Calculated properties

With r2SCAN, we obtain for BiAg3Mg4 (R-3m) a bulk modulus B of 54 GPa.